Q: What does GFN1-xTB (tight binding) give for SiGe (Cm)?
A: The bulk modulus is 78 GPa.

Task: estimate the MACE-MPA-0 (machine-learned potential) result for β1-Ni3Si.
Answer: bulk modulus 210 GPa

Q: What does MACE-MPA-0 (machine-learned potential) give for L10 FePd?
A: The bulk modulus is 168 GPa.

Task: estimate the Stillinger-Weber (force field) result for ZnHg5Te6 (P31m).
Answer: bulk modulus 44 GPa

Q: What does PET-OMat-S (machine-learned potential) give for IrPtNiAl3 (P4mm)?
A: The bulk modulus is 186 GPa.

Q: What does DFT (LDA) give for CdS (P63mc) (using the CdSe cell parameters)?
A: The bulk modulus is 36 GPa.
Experiment gives unstrained CdS (P63mc) a bulk modulus of 62 GPa.

Task: estimate the DFT-r2SCAN result for rock-salt AlP (Fm-3m).
Answer: bulk modulus 110 GPa
Experimentally, AlP (F-43m) has a bulk modulus of 95 GPa.

Q: What does PET-OMat-S (machine-learned potential) give for CoCu2Pd3In6 (P2/m)?
A: The bulk modulus is 89 GPa.

Task: estimate the DFT-PBEsol result for Sn2PbSi5 (P-42m).
Answer: bulk modulus 64 GPa

Q: What does SevenNet-l3i5+D3(BJ) (machine-learned potential) give for SnSiO3 (Cm)?
A: The bulk modulus is 64 GPa.

Q: What does PET-OMAD-S+D3(BJ) (machine-learned potential) give for Mg5SSe2Te2 (Imm2)?
A: The bulk modulus is 46 GPa.

Q: What does PET-OMat-S (machine-learned potential) give for CaMn3Te4 (P-3m1) (remark: not the ground state)?
A: The bulk modulus is 37 GPa.

Task: estimate the DFT (LDA) result for HgZnTe2 (R3m) (on the lattice of CdZnTe2).
Answer: bulk modulus 51 GPa

Q: What does DFT-PBEsol give for HgZn2S2Se (P3m1)?
A: The bulk modulus is 67 GPa.

Task: estimate the SevenNet-0 (machine-learned potential) result for Pt2Pd3Ge2Si3 (P3m1) (remark: doubtful: it relaxed to a cell whose proportions differ from the given one's by over 8%).
Answer: bulk modulus 116 GPa

Task: estimate the GFN1-xTB (tight binding) result for Pb3ZnSe4 (R-3m).
Answer: bulk modulus 76 GPa